First-principles data

## Hf4ZnIn3 (space group I4/mmm)
PET-OMat-S (machine-learned potential) results
minimum optical phonon frequency ω_min at the Γ point (imaginary modes negative): 76.95 cm^-1

## CoMn₂Si₃ (space group Cmmm)
PET-OMat-S (machine-learned potential) results
remark: not the ground state
Voigt–Reuss–Hill shear modulus: 82.03 GPa
aggregate Young's modulus Y (VRH): 209.3 GPa
ν (Hill average): 0.276
longitudinal wave velocity of the polycrystalline aggregate: 7.074 km/s
polycrystalline transverse sound velocity: 3.936 km/s
Debye characteristic temperature from elastic data: 551.8 K